CdScF5 (C2/c) by r2SCAN → electron density of states mass 0.65 m_e, effective density of conduction states at 300 K 1.3e+19 per cm³, distance to the next conduction band 1.12 eV, hole mass 1.7 m_e, hole density of states mass 3.6 m_e, effective density of valence states at 300 K 1.7e+20 per cm³
HoRhSi (Pnma) by r2SCAN → interband ε2 (3 eV) 12, interband ε2 (5 eV) 7.7
Sm9Sb5O5 (P4/n) by r2SCAN → permittivity at 633 nm (ε1) 12, permittivity at 633 nm (ε2) 5.5
AuCu5 (Cmmm) by r2SCAN → interband ε2 (0.5 eV) 54, interband ε2 (0.75 eV) 17, interband ε2 (1 eV) 6.4, interband ε2 (1.25 eV) 3.0, interband ε2 (1.5 eV) 1.7, interband ε2 (2 eV) 8.4